According to rVV10, montroydite (HgO) [Pnma] (-2% biaxial strain in the (001) plane) has a min. optical phonon freq. at Γ (imag. as negative) of 35.27 1/cm. At the SevenNet-0 (machine-learned potential) level, TiNH [F-43m, cubic] shows a min. optical phonon freq. at Γ (imag. as negative) of 335.4 1/cm. At the DFT-r2SCAN level, TaTe4 [P4/mcc] shows a min. optical phonon freq. at Γ (imag. as negative) of 47.36 1/cm. According to DFT-PBEsol, Tl2Ag2SeTe [P-6m2, hexagonal] has a min. optical phonon freq. at Γ (imag. as negative) of -30.13 1/cm. According to DFT-PBEsol, monoclinic AgCNS (+3% shear strain between [010] and [100]) has a min. optical phonon freq. at Γ (imag. as negative) of 28.41 1/cm, an average high-frequency dielectric constant of 5.067 and a long-wavelength refractive index n_∞ averaged over polarisation directions of 2.251. At the PET-MAD-S 1.6 (machine-learned potential) level, Ti5ZnAl4 [P4/mmm, tetragonal] shows a min. optical phonon freq. at Γ (imag. as negative) of 80.33 1/cm. At the DFT-PBEsol level, ZnTe [F-43m, cubic] (+0.8% uniaxial strain along [111]) shows a min. optical phonon freq. at Γ (imag. as negative) of 179.4 1/cm. At the DFT-r2SCAN level, hexagonal MgB2 shows a min. optical phonon freq. at Γ (imag. as negative) of 340.9 1/cm. According to DFT-PBEsol, NiAgAl [Cmcm, orthorhombic] has a min. optical phonon freq. at Γ (imag. as negative) of 82.07 1/cm. According to SevenNet-l3i5 (machine-learned potential), cubic inverse perovskite Sr3SiO has a min. optical phonon freq. at Γ (imag. as negative) of 57.35 1/cm. At the DFT-PBEsol level, CaScNi2As2 [P-3m1] shows a min. optical phonon freq. at Γ (imag. as negative) of 34.87 1/cm. According to EAM (force field), FePd2Cu [P4/mmm, tetragonal] (-1.5% uniaxial strain along [001]) has a min. optical phonon freq. at Γ (imag. as negative) of 104.3 1/cm. At the DFT-HSE06 level, La2Hf2O7 [C2/m, monoclinic] shows a min. optical phonon freq. at Γ (imag. as negative) of 81.26 1/cm. According to MACE-MPA-0 (machine-learned potential), Rh3Sn [Pm-3m, cubic] has a min. optical phonon freq. at Γ (imag. as negative) of 94.72 1/cm. At the rVV10 level, InGaS3 [P2_1/m, monoclinic] shows a min. optical phonon freq. at Γ (imag. as negative) of 37.12 1/cm. At the DFT-PBEsol level, MoNi2Al [P4/mmm, tetragonal] (+3% shear strain between [110] and [001]) shows a min. optical phonon freq. at Γ (imag. as negative) of 162.1 1/cm. According to DFT-r2SCAN, CoPt5Fe2 [I4/mmm, tetragonal] has a min. optical phonon freq. at Γ (imag. as negative) of 58.12 1/cm. At the DFT-r2SCAN level, CoNiAg [I4mm, tetragonal] shows a min. optical phonon freq. at Γ (imag. as negative) of 112.3 1/cm. At the DFT-r2SCAN level, TiNbMoZn [P4mm, tetragonal] (-3% uniaxial strain along [001], other dimensions held) shows a min. optical phonon freq. at Γ (imag. as negative) of 151.0 1/cm. According to CHGNet 0.3.0 (machine-learned potential), Cd3SeTe2 [P-3m1, trigonal] has a min. optical phonon freq. at Γ (imag. as negative) of -62.04 1/cm. At the DFT-r2SCAN level, BaHfSb2O8 [P-3m1, trigonal] shows a min. optical phonon freq. at Γ (imag. as negative) of -60.62 1/cm, an average high-frequency dielectric constant of 3.296, a long-wavelength refractive index n_∞ averaged over polarisation directions of 1.815 and a n_e − n_o of -0.027. At the DFT-r2SCAN level, La2Mn2O3S2 [I4/mmm, tetragonal] (on the lattice of La2Fe2O3S2) shows a min. optical phonon freq. at Γ (imag. as negative) of 40.97 1/cm. According to DFT-PBEsol, MgZn4S4Te [R3m, rhombohedral] has a min. optical phonon freq. at Γ (imag. as negative) of 36.77 1/cm. According to HSEsol, NiAu2 [I4/mmm, tetragonal] has a min. optical phonon freq. at Γ (imag. as negative) of 99.44 1/cm. According to DFT-r2SCAN, Na2Cd2SSe2 [C2/m, monoclinic] has a min. optical phonon freq. at Γ (imag. as negative) of 53.67 1/cm, an average high-frequency dielectric constant of 4.868 and a long-wavelength refractive index n_∞ averaged over polarisation directions of 2.206. According to HISS, Bi2O2Se [I4/mmm, tetragonal] (+2% biaxial strain in the (100) plane) has a min. optical phonon freq. at Γ (imag. as negative) of -52.15 1/cm. According to r²SCAN+D3(BJ), Zn6ZrO8 [Fm-3m] has a min. optical phonon freq. at Γ (imag. as negative) of 49.68 1/cm, an average high-frequency dielectric constant of 4.560, a long-wavelength refractive index n_∞ averaged over polarisation directions of 2.135 and a n_e − n_o of 0.000. According to DFT-PBEsol, TiPtAu2 [Cmcm, orthorhombic] has a min. optical phonon freq. at Γ (imag. as negative) of 41.77 1/cm, a λ_e-ph of 0.337 and an electronic mean free path ℓ at 300 K of 5.019 nm. At the HISS level, NbPd2Al [P4/mmm, tetragonal] (at 2 GPa) shows a min. optical phonon freq. at Γ (imag. as negative) of 120.0 1/cm. According to SevenNet-0+D3(BJ) (machine-learned potential), CsNdO2 [R-3m, rhombohedral] (at 4 GPa) has a min. optical phonon freq. at Γ (imag. as negative) of 59.40 1/cm. According to DFT-PBEsol, CaPtSiGe2 [I4mm, tetragonal] (+1.2% biaxial strain in the (110) plane) has a min. optical phonon freq. at Γ (imag. as negative) of 99.56 1/cm. At the PET-OMat-S+D3(BJ) (machine-learned potential) level, ordered NbAs0.5P0.5 [Pc, monoclinic] (+5.4% shear strain between [100] and [010]) shows a min. optical phonon freq. at Γ (imag. as negative) of 130.7 1/cm.